First-principles data

Formula & Case & Method & Remark & Bader partial charge of the reacting tin atom at the transition state [e] & Bader partial charge of the reacting hydrogen atom at the transition state [e] \\
\hline
hydroxylated (110) face of rutile SnO₂ with 4.7 terminal OH and 4.7 bridging OH per nm² & reaction OH* + phenol → OPh* + H2O (surface group's replacement), cell cross-section 1.29 nm² parallel to the surface & r2SCAN+rVV10 & sensitive to the slab's thickness & 2.55 & 0.65 \\